Within rev-vdW-DF2, an ordered monolayer of the phosphonic acid C2H7O3P (R-PO(OH)2 → RPO3H* + ½ H2, R = ethyl) on bare Cu(100) substrate (5.26 molecules/nm², 2 per cell) (remark: this kind of calculation missed its lab check; such changes were mostly too negative; a proton has passed between the heads, so the equation gives their average form) is found to have a work function difference (coated minus uncoated) of -0.89 eV.